{"compound": "monoclinic DyP5", "space_group": "P21/m", "method": "r2SCAN meta-GGA", "average phonon frequency of the Dy atoms [cm-1]": 105, "average phonon frequency of the P atoms [cm-1]": 304}
{"compound": "monoclinic CuMnP2S6", "space_group": "C2", "method": "r2SCAN+rVV10", "arithmetic mean of the phonon frequencies [cm-1]": 252, "Debye characteristic temperature from the first moment of the phonon spectrum [K]": 483, "width of the widest forbidden frequency range between phonon bands [cm-1]": 98, "zero-point energy [meV/atom]": 46.8, "mass-specific isochoric heat capacity at 298 K [kJ/(kg K)]": 0.575}